According to rVV10, an atomically thin sheet of orthorhombic CoSeBr (space group Pmmn) (2-layer stack) has a density of states within about 0.2 eV of the Fermi level of 0.353 states/eV per atom and a largest spin moment on one atom of 0.134 μB.
According to BEEF-vdW, neutral interstitial boron (B_i) in orthorhombic uranium borocarbide (space group Cmcm) (24 atoms/cell) has a density of states within about 0.4 eV of the Fermi level of 1.243 states/eV per atom.
According to r2SCAN, tetragonal AgAl3As2Te2 (space group P-4m2) has a lattice constant a of 4.140 Å and a lattice constant c of 12.41 Å.
According to HISS, tetragonal Co3Al2Si(110) (space group P4/mmm) (5.9 Å thick layer) has a net magnetic moment of 0.7 μB per atom.
According to HSE06, tetragonal VGa3(100) (space group I4/mmm) (5.5 Å thick layer) (remark: doubtful: the cell may not be fully relaxed) has a density of states within about 0.2 eV of the Fermi level of 0.356 states/eV per atom, a spin polarisation near the Fermi level of -48.57 % and a largest spin moment on one atom of 2.203 μB.
At the PBEsol level, monoclinic Mg3Be3NiO8 (space group C2/m) shows a calculated band gap of 1.4 eV.
According to HSE12, monoclinic K2TiBr4I2(001) (space group C2/m) (6.2 Å thick layer) (remark: doubtful: it includes the strain energy of another functional's geometry) has a surface energy of 0.0 J/m².
At the MACE-MPA-0 (machine-learned potential) level, a neutral missing thallium atom (VTl) in orthorhombic Tl2Au4S3 (space group Pmmn) (36-atom supercell, referenced to the pure elements) shows a formation energy of 1.0 eV.
According to BLYP, hexagonal La3Pd2CuAl3(10-10) (space group P-62m) (18.8 Å thick layer) has a work function of 1.7 eV.
At the HSE06 level, a neutral missing oxygen atom (VO) in monoclinic Zr5N5O2 (space group C2/m) (36 atoms/cell) shows a density of states within about 0.4 eV of the Fermi level of 0.109 states/eV per atom.
At the r2SCAN level, tetragonal MgCoGe(100) (space group P4/nmm) (17.3 Å thick layer) shows a density of states within about 0.2 eV of the Fermi level of 0.678 states/eV per atom.
At the N12 level, orthorhombic SrCa3Si2 (space group Pmc2_1) (remark: doubtful: the gap is so narrow that the bands may be crossed or inverted) shows a calculated band gap of 0.1 eV.
According to HSE06, cubic LaCrF6(001) (space group Fm-3m) (8.4 Å thick layer) has a mean distance to the nearest neighbour of 1.945 Å, a distance between the film's outermost nuclei of 8.070 Å and a shortest distance between two atoms of 1.778 Å.
At the PBEsol level, a substitutional gold impurity at the mercury site (AuHg) (7-fold site) in triclinic CsHg (space group P-1) (1-in-16 replacement) shows a density of states within about 0.4 eV of the Fermi level of 0.680 states/eV per atom.
At the PBEsol level, a neutral Hf vacancy (8-fold site) in Hf5Pt3 (space group P63/mcm) (32-atom cell) shows a density of states within about 0.4 eV of the Fermi level of 0.866 states/eV per atom.
At the PET-OMAD-S (machine-learned potential) level, orthorhombic NaSr2Pb2B3N6 (space group Fmmm) shows a volume of 15 Å³ per atom.